First-principles data

tungstenite (tungsten disulfide) (P63/mmc, No. 194), Au-for-W substitution / hybrid DFT (HSE06) / Au–S nearest-neighbour bond length for charge 0: 2.34 Å / Au displacement from the ideal lattice site, charge state 0: 0.51 Å / Au–S nearest-neighbour bond length for charge -1: 2.37 Å / Au displacement from the ideal lattice site, charge state -1: 0.62 Å / Au–S nearest-neighbour bond length for charge -2: 2.33 Å / Au displacement from the ideal lattice site, charge state -2: 0.51 Å
gas-phase DI process e⁻ + Nb(SH)5 → 2e⁻ + Nb(SH)4⁺ + SH / ωB97M-V//ωB97X-D3(BJ) (remark: not checked against measurements) / thermochemical reaction threshold ΔE(0 K): 9.28 eV
MoCl5* + Si* → MoCl4* + SiCl* on Si-terminated tetragonal MoSi2(112) / r²SCAN+rVV10//rev-vdW-DF2 (remark: the same calculation in rev-vdW-DF2 missed its lab check; the surface itself rearranges; a lower path, on which other bonds change too, may exist; further bonds break past the saddle) / activation energy relative to the separately adsorbed reactants: 0.73 eV
beta-silicon nitride (P63/m, No. 176), Os-for-Si substitution, net spin 0 μB at charge -2 and 1 μB at charge -3 / HISS (remark: one charge is never the lowest (negative U); the spin is unsure) / generalized coordinate change ΔQ, charge states -2/-3: 2.61 amu^½ Å / largest atomic displacement between the -2 and -3 charge states: 0.36 Å
amorphous indium gallium zinc oxide with an atomic ratio of In:Ga:Zn = 3:1:1, O atom (bonded to 1 In and 2 Ga at 1.84 to 2.06 Å), defect-free, quenched sample 4 / LAK on r²SCAN geometries (remark: such values missed their lab check; a learned potential made the glass) / C_Q(¹⁷O): 5.66 MHz
loss of one H atom from adsorbed CH3CHC(O)CHCHC to the Rh(211) surface, leaving CH2CHC(O)CHCHC* and H* / optB88-vdW//rev-vdW-DF2 (remark: not checked against measurements) / ΔE of reaction with adsorbates at infinite separation: -0.38 eV
amorphous ternary oxide containing indium and gallium in a mole ratio of 1 to 1, O atom (bonded to 2 In and 1 Ga; 2.68 Å from the defect) at an O vacancy holding one H (charge -1; as H on metal; the missing O was bonded to 2 In and 1 Ga; nearest metals Ga at 1.7 Å, In at 2.3 Å, In at 2.4 Å, Ga at 3.1 Å and In at 3.2 Å) / DFT (r2SCAN) (remark: not checked against measurements; a learned potential made the glass; metals trap two of the electrons, and in HSE06 such forms are almost never as stable as charge +1; without the cell's charged background, about 0.2 eV higher per unit of positive charge; with the core hole its sign may differ) / initial-state ΔBE(O 1s) vs. the O mean in the defect-free film: -0.15 eV / O 1s binding energy shift in the initial-state approximation, relative to the same atom without the defect: 0.15 eV
amorphous InGaZnO4 with a low mass density of 5.53 g cm⁻³, In atom (bonded to 5 O at 2.05 to 2.59 Å), defect-free, quenched sample 8 / LAK on r²SCAN geometries (remark: such values missed their lab check, which had only other elements; a learned potential made the glass; the sign means little, as η is near 1) / ¹¹⁵In NMR quadrupolar coupling parameter C_Q: -276 MHz